{"formula": "Mg2Si", "sg": "Fm-3m, cubic", "case": "(311) facet, film thickness 5.7 Å", "xc": "rSCAN", "remark": "doubtful: it includes the strain energy of another functional's geometry", "surface energy σ [J/m²]": 1.29}
{"formula": "La4PtAu3Ge8", "sg": "Cm, monoclinic", "xc": "GGA-PBEsol", "remark": "doubtful", "average DOS within approximately ±0.4 eV of the Fermi level [states/eV per atom]": 0.338}
{"formula": "MgSc4Ag5", "sg": "P4/mmm", "xc": "r2SCAN meta-GGA", "ΔEf [eV/atom]": -0.27}
{"formula": "InSb2O4Br", "sg": "P4/mmm, tetragonal", "case": "neutral Br vacancy (VBr), relative to the pure elements, supercell of 32 atoms", "xc": "PBEsol+D3(BJ)", "remark": "doubtful: it includes the strain energy of another functional's geometry", "E_form [eV]": 3.41}